Ag2HgGeTe2S2 (C2), Fe on Ge's site; the study of a defect (r²SCAN+rVV10, against HSE06's band edges); defect formation energy for a midgap Fermi level, minimized over the allowed atomic chemical potentials: 1.06 eV
In7Se20Ta (P1, triclinic); r²SCAN+rVV10; formation energy: -0.43 eV/atom
ordered BeGe0.125Si0.875As0.5P1.5 (P1, triclinic); HSE06 hybrid DFT; calculated VBM–CBM gap: 1.65 eV
Lu2RuSn2 (Pbam, orthorhombic); r2SCAN meta-GGA; volume: 22.6 A^3/atom
Hg2NpO4 (C2/c, monoclinic); r²SCAN+rVV10; volume: 18.6 A^3/atom
CaK2O6Se2 (R-3m, rhombohedral); r²SCAN+rVV10; volume: 16.2 A^3/atom
BaCuS3Sc (Cmcm, orthorhombic), gap: HSE06, wavelength: 589, thickness: 500; r²SCAN with independent particles and HSE06's gap, where absorption reaches 1 per μm (remark: by direct transitions alone, 0.69 eV above the indirect gap); photon energy at α = 1 × 10⁴ cm⁻¹: 2.49 eV
Zr6Co2N (P21/c), (001) surface, no spin; r2SCAN meta-GGA; surface energy per unit area: 2.02 J/m²